Calculated properties

β-Ga2O3, substitutional calcium impurity at the gallium site next to a substitutional iron impurity at the gallium site, charge +1, spin 3/2, on the Ga site with 6 O at a mean 2.00 Å and the Ga site with 6 O at a mean 2.00 Å, about C1 symmetry, nucleus: Ca with 6 O at 2.14 to 2.35 Å, part of the defect, 3.13 Å from the atom with the most spin by HSE06 (remark: the ground state is unsure) → quadrupole coupling eQVzz/h of ⁴³Ca -4.32 MHz, field-gradient asymmetry η 0.50, net spin on the atom (in its Voronoi cell) 0.003 electrons, net s spin on the atom (in its PAW sphere) 0.003 electrons, net p spin on the atom (in its PAW sphere) 0.001 electrons